First-principles data

compound & case & functional & remark & net growth per cycle (GPC) of Ir at 200 °C [atoms/nm²] \\
\hline
thermal ALD of Ir on Ir(111) from Ir(CH2CHCH2)3, then (CH3)2NNH2 & doses: 10 Pa for 2 s then 100 Pa for 10 s, with 5 s purges & a mean-field microkinetic model on r²SCAN+rVV10//rev-vdW-DF2 (worse than guessing on published processes) & this model missed its lab check; the precursor already loosens a ligand as it lands; the model has no sink for the precursor's carbon, so any that stays limits growth; no growth of Ir, with solid C favoured; that may be false, as this functional puts deposition too far uphill & 0.019 \\